Computed values

Within PET-MAD-S 1.6 (machine-learned potential), AlB₂N₂P (Imm2, orthorhombic) is found to have a min. optical phonon freq. at Γ (imag. as negative) of 135.7 cm-1.